Computed values

| Formula | Space group | Theory | Remark | Result |
|---|---|---|---|---|
| Pt3AgP | C2/m | r2SCAN | - | single-crystal elastic constant C11 186 GPa; single-crystal elastic constant C12 118 GPa; single-crystal elastic constant C13 174 GPa; single-crystal elastic constant C22 222 GPa; single-crystal elastic constant C23 108 GPa; single-crystal elastic constant C33 279 GPa |
| Mg(VO)2(PO4)2 | C2 | r²SCAN+U | - | mean atomic volume 12 Å³/atom |
| HfCu$_{4}$Al$_{8}$ | I4/mmm, no. 139 | r2SCAN | - | average QTAIM charge of Hf 1.20 e; average QTAIM charge of Cu -1.71 e; average QTAIM charge of Al 0.70 e |
| BaSrCa$_{2}$Ni | P4/mmm, no. 123 | r2SCAN | - | C$_{abs}$/V of a small sphere in water (400–700 nm) 38 μm²/μm³; C$_{abs}$/V of a small sphere in water (700–1350 nm) 8.5 μm²/μm³ |
| trigonal K$_{3}$ErV$_{2}$O$_{8}$ | - | r2SCAN | - | Pugh's ratio B/G 1.83; longitudinal wave velocity 4.81 km s⁻¹; v$_{t}$ 2.71 km s⁻¹; Debye-averaged speed of sound 3.01 km s⁻¹; T$_{D}$ 355 K; κ$_{min}$ 0.89 W/(m K) |
| CaMg$_{4}$Pd$_{5}$ | P4/mmm, no. 123 | r2SCAN | - | calcium electric field gradient (V$_{zz}$) -3.83 ×10²¹ V/m²; electric field gradient asymmetry η at the calcium nucleus 0.00; Ca NQCC (absolute value) 3.78 MHz; highest nuclear quadrupole resonance frequency of calcium 0.810 MHz |
| Mg2AgSn | P21/m | r2SCAN | - | width of the photon-energy range with hyperbolic dispersion 0.00 eV; mean interband ε″ (800–2500 nm) 38 |
| BaHfGeO$_{5}$ | C2/c, no. 15 | r2SCAN | elastically unstable | single-crystal elastic constant C46 28.3 GPa |
| Ti2AgC | R-3m | r2SCAN | - | real part of the dielectric constant at a wavelength of 633 nm -1.7; absorptive part ε$_{2}$ of the complex permittivity for 633 nm light 8.4 |
| Na$_{3}$YBi$_{2}$S$_{6}$ | C2/m, no. 12 | HSE06 | - | calculated smallest direct gap 2.95 eV; calculated band-gap energy (incl. SOC) 2.13 eV; calculated direct band gap with SOC 2.32 eV |
| Au$_{4}$In$_{2}$Si | P2$_{1}$/m, no. 11 | r2SCAN | - | Au 5d electron count per atom (filled states) 9.6; centroid of the occupied Au 5d PDOS (E$_{F}$ = 0) -4.85 eV; In 5s electron count per atom (filled states) 1.5; centroid of the occupied In 5s PDOS (E$_{F}$ = 0) -4.96 eV; In 5p electron count per atom (filled states) 1.9; centroid of the occupied In 5p PDOS (E$_{F}$ = 0) -3.82 eV |
| YAlO$_{3}$ (yttrium monoaluminate) | Cmcm, no. 63 | r2SCAN | - | electron effective mass m* 0.45 m₀ |
| Ag$_{2}$GaGeSe$_{4}$ | I$\bar{4}$, no. 82 | r²SCAN+rVV10 | - | Drude plasma energy ħΩ_p 1.83 eV; √⟨v_F²⟩ 2.57 ×10⁵ m/s; ρλ 38.9 ×10⁻¹⁶ Ω m²; lowest plasma frequency ω$_{p}$ 1.31 eV; highest plasma frequency ω$_{p}$ in any direction 2.04 eV; resistivity–mean free path product along the best axis 31.5 ×10⁻¹⁶ Ω m² |
| NH$_{4}$CdPO$_{4}$·H$_{2}$O | Pnma, no. 62 | HSE06 | - | calculated smallest direct gap 5.30 eV; calculated band-gap energy (incl. SOC) 5.27 eV |
| YPdIn | P-62m | r2SCAN | - | compression modulus 95 GPa |
| RbHC$_{4}$O$_{4}$Cl$_{6}$ | C2/c, no. 15 | r²SCAN+rVV10 | - | mean atomic volume 18 Å³/atom |
| C17H20N2 | P21 | r²SCAN+rVV10 shifted to the HSE06 gap | - | optical absorption edge at 1 μm⁻¹ (direct transitions only) 3.53 eV; calculated offset of the absorption onset above the band gap 0.04 eV; optical absorption edge at 10 μm⁻¹ (direct transitions only) 3.53 eV; absorption coefficient at 589 nm from direct transitions 0.00 per μm; η$_{max}$ of an ideal 0.5 μm thick solar cell (direct transitions only) 1.1 % |
| SrPtSn | Pnma, no. 62 | r2SCAN | - | L* (CIELAB colour) 71; CIELAB red-green coordinate a* 9; CIE 1976 b* coordinate 1; C* 9 |
| CaZrO$_{3}$ (calcium zirconium trioxide) | P4mm, no. 99 | r2SCAN | - | single-crystal elastic constant C11 244 GPa; single-crystal elastic constant C12 67.7 GPa; single-crystal elastic constant C13 94.9 GPa; single-crystal elastic constant C33 131 GPa; single-crystal elastic constant C44 2.9 GPa; single-crystal elastic constant C66 75.7 GPa |
| Y$_{3}$Mg$_{7}$Ru | P6$_{3}$/mmc, no. 194 | r2SCAN | - | compression modulus 44 GPa |
| MgFeRhO4 | P4122 | r²SCAN+U | - | single-crystal elastic constant C11 259 GPa; single-crystal elastic constant C12 126 GPa; single-crystal elastic constant C13 153 GPa; single-crystal elastic constant C33 246 GPa; single-crystal elastic constant C44 72.2 GPa; single-crystal elastic constant C66 41.9 GPa |
| K3Ce3PaSe8 | R-3m | r²SCAN+rVV10 shifted to the HSE06 gap | - | refractive index extrapolated to infinite wavelength 2.18; high-frequency dielectric constant 4.74; index of refraction at 589 nm 2.27; optical birefringence (λ → ∞) 0.178; birefringence (λ = 589 nm) 0.234; optical absorption edge at 1 μm⁻¹ (direct transitions only) 1.97 eV |
| PbFCl-type gadolinium oxide chloride | - | HSE06 | - | calculated band gap E$_{g}$ 6.2 eV |
| Ag(PF$_{6}$)$_{2}$ | P$\bar{1}$, no. 2 | r²SCAN+rVV10 | - | single-crystal elastic constant C44 10.8 GPa; single-crystal elastic constant C55 11.7 GPa; single-crystal elastic constant C66 9.3 GPa; single-crystal elastic constant C14 -0.8 GPa; single-crystal elastic constant C15 0.8 GPa; single-crystal elastic constant C16 1.7 GPa |